First-principles data

Compound & Symmetry & Case & Method & Remark & e²qQ/h of ²⁷Al [MHz] & Local spin population from Voronoi analysis [electrons] \\
\hline
alpha-Al2O3 & R-3c & vacancy of Al, charge 0, spin 3/2, about C3 symmetry, nucleus: Al with 6 O at 1.76 to 2.08 Å, 1.94 Å from the atom with the most spin, mean of 3 alike & r2SCAN on HSE06 geometries & the ground state is unsure & -5.03 & -0.007 \\